Crystal	Symmetry	Case	Method	Lowest optical phonon at the zone centre (negative if imaginary) [cm⁻¹]
delta-AuSn	P63/mmc	+1% uniaxial strain along [1-100]	GGA-PBEsol	52.83